Simulation summary

GaN, substitutional Rh on the Ga site, defect charge +2, conc. 1E20 cm-3, temp. 300 K, relaxation-time approx., w/o free-carrier scattering by r²SCAN + T-matrix and Boltzmann transport (remark: this method missed its lab check on dopants that give free carriers; the defect's scattering is probably a little low) => phonon frequency at 50% thermal conductivity accumulation 2.0 THz, MFP at the 50% point of the phonon thermal conductivity accumulation function 990 nm
4H-SiC, substitutional S on the C site, 4H polytype, hexagonal C site, neutral charge state, defect concentration 1 × 10²⁰ cm⁻³, T = 300 K, within the RTA by PBEsol (partly with r²SCAN force constants) + T-matrix and Boltzmann transport (remark: the same calculation in r2SCAN missed its lab check; from a small supercell, whose images affect the defect strongly) => phonon frequency at 50% thermal conductivity accumulation 3.2 THz, MFP at the 50% point of the phonon thermal conductivity accumulation function 1400 nm
AlAs, substitutional Ru on the Al site, defect charge +1, conc. 1E20 cm-3, temp. 300 K, relaxation-time approx., w/o free-carrier scattering by PBEsol (partly with r²SCAN force constants) + T-matrix and Boltzmann transport (remark: the same calculation in r2SCAN missed its lab check on dopants that give free carriers; the defect's scattering is probably a little low) => phonon frequency at 50% thermal conductivity accumulation 1.5 THz, MFP at the 50% point of the phonon thermal conductivity accumulation function 340 nm
InN, substitutional O on the N site, defect charge +1, conc. 1E20 cm-3, temp. 300 K, relaxation-time approx., w/o free-carrier scattering by r²SCAN + T-matrix and Boltzmann transport (remark: this method missed its lab check on dopants that give free carriers; the defect's scattering is probably a little low) => phonon frequency at 50% thermal conductivity accumulation 2.2 THz, MFP at the 50% point of the phonon thermal conductivity accumulation function 240 nm
β-Ga2O3 (space group C2/m), Ge on Ga's site, tetrahedral Ga site, charge +1, no free-carrier scattering, 1e20 defects/cm³, 300 K, relaxation-time approximation by HSE06 (partly with r²SCAN force constants) + T-matrix and Boltzmann transport (remark: the same calculation in r2SCAN missed its lab check on dopants that give free carriers; the defect's scattering is probably a little low) => phonon frequency at 50% thermal conductivity accumulation 2.2 THz, MFP at the 50% point of the phonon thermal conductivity accumulation function 76 nm
MgO, substitutional Mn on the Mg site, defect density 1e20 cm-3, +2 charge state, 3 unpaired spins, 300 K, BTE-RTA, electron-phonon scattering not included by HSE06 (partly with r²SCAN force constants) + T-matrix and Boltzmann transport (remark: the same calculation in r2SCAN missed its lab check on dopants that give free carriers; the defect's scattering is probably a little low; leaves out scattering by the defect's spin or reorientation) => phonon frequency at 50% thermal conductivity accumulation 5.6 THz, MFP at the 50% point of the phonon thermal conductivity accumulation function 38 nm
α-Al2O3 (space group R-3c), Rh on Al's site, neutral, 1e20 defects/cm³, 300 K, relaxation-time approximation by r²SCAN + T-matrix and Boltzmann transport (remark: this method missed its lab check) => phonon frequency at 50% thermal conductivity accumulation 4.2 THz, MFP at the 50% point of the phonon thermal conductivity accumulation function 47 nm
monoclinic HfO₂ (space group P2₁/c), substitutional Al on the Hf site, defect charge +1, conc. 1E20 cm-3, temp. 300 K, relaxation-time approx., w/o free-carrier scattering by r²SCAN + T-matrix and Boltzmann transport (remark: this method missed its lab check on dopants that give free carriers; the defect's scattering is probably a little low; the host's anharmonic force constants fit less well than usual) => phonon frequency at 50% thermal conductivity accumulation 2.3 THz, MFP at the 50% point of the phonon thermal conductivity accumulation function 22 nm
rutile SnO₂, substitutional N on the O site, defect charge -1, conc. 1E20 cm-3, temp. 300 K, relaxation-time approx., w/o free-carrier scattering by HSE06 (partly with r²SCAN force constants) + T-matrix and Boltzmann transport (remark: the same calculation in r2SCAN missed its lab check on dopants that give free carriers; the defect's scattering is probably a little low) => phonon frequency at 50% thermal conductivity accumulation 3.0 THz, MFP at the 50% point of the phonon thermal conductivity accumulation function 86 nm
GaAs, substitutional F on the As site, 1×10²⁰ cm⁻³ neutral defects, fluorine relaxed off-site into a vacancy–interstitial-like configuration, at 300 K in the relaxation time approximation by r²SCAN + T-matrix and Boltzmann transport (remark: this method missed its lab check) => phonon frequency at 50% thermal conductivity accumulation 1.3 THz, MFP at the 50% point of the phonon thermal conductivity accumulation function 240 nm
β-Si₃N₄, substitutional Er on the Si site, defect charge -1, conc. 1E20 cm-3, temp. 300 K, relaxation-time approx., w/o free-carrier scattering by HSE06 (partly with r²SCAN force constants) + T-matrix and Boltzmann transport (remark: the same calculation in r2SCAN missed its lab check on dopants that give free carriers; the defect's scattering is probably a little low; this method makes the pure crystal's conductivity far too high) => phonon frequency at 50% thermal conductivity accumulation 5.5 THz, MFP at the 50% point of the phonon thermal conductivity accumulation function 34 nm
ZnInGaO₄ (space group R3m), substitutional Al on the Zn site, single-mode RTA at T = 300 K, ordered approximant, net defect charge +1 e, 1×10²⁶ defects/m³, e-ph scattering omitted by PBEsol (partly with r²SCAN force constants) + T-matrix and Boltzmann transport (remark: the same calculation in r2SCAN missed its lab check on dopants that give free carriers; the defect's scattering is probably a little low; the real, disordered material conducts heat much less well) => phonon frequency at 50% thermal conductivity accumulation 1.6 THz, MFP at the 50% point of the phonon thermal conductivity accumulation function 220 nm
c-In₂O₃, substitutional Er on the In site, In site with C2 symmetry, neutral charge state, defect concentration 1×10²⁰ cm⁻³, T = 300 K, RTA by r²SCAN + T-matrix and Boltzmann transport (remark: this method missed its lab check) => phonon frequency at 50% thermal conductivity accumulation 1.5 THz, MFP at the 50% point of the phonon thermal conductivity accumulation function 120 nm
zinc-blende AlP (space group F-43m), N on P's site, neutral, 1e20 defects/cm³, 300 K, relaxation-time approximation by r²SCAN + T-matrix and Boltzmann transport (remark: this method missed its lab check) => phonon frequency at 50% thermal conductivity accumulation 2.5 THz, MFP at the 50% point of the phonon thermal conductivity accumulation function 370 nm
zinc-blende BN, substitutional Ti on the B site, defect charge +1, conc. 1E20 cm-3, temp. 300 K, relaxation-time approx., w/o free-carrier scattering by r²SCAN + T-matrix and Boltzmann transport (remark: this method missed its lab check on dopants that give free carriers; the defect's scattering is probably a little low) => phonon frequency at 50% thermal conductivity accumulation 11 THz, MFP at the 50% point of the phonon thermal conductivity accumulation function 89 nm
AlN, relaxation time approximation (RTA), T = 300 K by r²SCAN + Boltzmann transport (3- and 4-phonon and isotope scattering) => phonon frequency at 10% thermal conductivity accumulation 1.7 THz, phonon frequency at 50% thermal conductivity accumulation 5.3 THz, phonon frequency at 90% thermal conductivity accumulation 11 THz